First-principles data

When a Ge dangling bond backed by two O and one Ge near the GeO2/Ge(001) interface (model 2) (1.1 Å into the amorphous GeO2 from interface 1, total charge 0, reaction: Ge• + HCl → Ge-Cl + H) is calculated with HSE06 (remark: one path at one site in one model; the released atom ends up bonded, not free; may include a change elsewhere in the stack; not checked against measurements), the apparent reaction barrier measured from the isolated neutral dangling bond and gaseous HCl is 0.75 eV.
When an As dangling bond (backed by three Ga) near the interface of HfO2 on GaAs(110) (1.2 Å into the GaAs from interface 2, the lower (110) face of GaAs against HfO2, total charge 0, reaction: among the atoms of As• + HCl, a step that breaks As-H, Hf-Cl and Hf-Cl and forms As-Cl, Hf-H and Hf-H) is calculated with HSE06 (remark: one path at one site in one model; a more direct path may be much lower; not checked against measurements), the apparent reaction barrier measured from the isolated neutral dangling bond and gaseous HCl is 2.08 eV.
We ran r2SCAN on a Ge_2Si≡Ge• centre near the interface of SiO2 on relaxed Si0.25Ge0.75(001) (0.5 Å into the Si0.25Ge0.75 from interface 2, total charge 0, reaction: Ge• + HCl → Ge-Cl + H) (remark: one path at one site in one model; the released atom ends up bonded, not free; more than one step, with one saddle converged; not checked against measurements) and found that its apparent reaction barrier measured from the isolated neutral dangling bond and gaseous HCl is 0.74 eV.